Simulation summary

compound	space group	system	functional	remark	result
a-In-Ga-Zn-O (In:Ga:Zn = 3:1:1) containing an O_i defect	-	at a site where it rests at charge 0 as a peroxide ion, with O bonded to Ga at 1.95 Å, Zn at 2.14 Å, In at 2.30 Å, and O bonded to Zn at 2.09 Å, In at 2.26 Å, In at 2.43 Å, Fermi level at the conduction band minimum, against ½O2	HSE	a learned potential made the glass; not checked against measurements, and a related check on crystals missed; one site in one model; includes a lasting rearrangement of the glass	defect formation energy E^f[X^q] for q = -2 -0.57 eV
diamond cubic Si	Fd-3m	interstitial Fe, charge +1, 3 unpaired electrons, no free-carrier scattering, 1e20 defects/cm³	r²SCAN + T-matrix and Boltzmann transport	this method missed its lab check on dopants that give free carriers; leaves out scattering by the defect's spin or reorientation; rough, as its electronic state depends on the k-points	phononic thermal conductivity k_ph at 200 K 127 W/(m·K); phononic thermal conductivity k_ph at 400 K 66.3 W/(m·K); phononic thermal conductivity k_ph at 600 K 46.2 W/(m·K)